{"compound": "BaAgIn₂Ge", "space_group": "Imm2, #44", "method": "DFT (r2SCAN)", "states at the Fermi level per eV per atom of its element (Ba 5d)": 0.32, "states at the Fermi level per eV per atom of its element (Ag 4d)": 0.046, "states at the Fermi level per eV per atom of its element (In 5s)": 0.042, "states at the Fermi level per eV per atom of its element (In 5p)": 0.24, "states at the Fermi level per eV per atom of its element (Ge 4s)": 0.027, "states at the Fermi level per eV per atom of its element (Ge 4p)": 0.23}
{"compound": "Cu₂(CH₄N₂S)(CN)₂", "space_group": "P2₁, #4", "method": "DFT (r2SCAN)", "electron mass (at 23° from [10−1]) [m_e]": 0.55, "electron mass (along b) [m_e]": 0.91, "electron mass (at 12° from [101]) [m_e]": 1.5}
{"compound": "Na₄WO₅", "space_group": "P-1, #2", "method": "DFT (r2SCAN)", "energy of formation [eV per atom]": -2.18}
{"compound": "YHfGe₄", "space_group": "Amm2, #38", "method": "DFT (r2SCAN)", "mean Bader charge (Y) [e]": 1.61, "mean Bader charge (Hf) [e]": 1.54, "mean Bader charge (Ge) [e]": -0.79}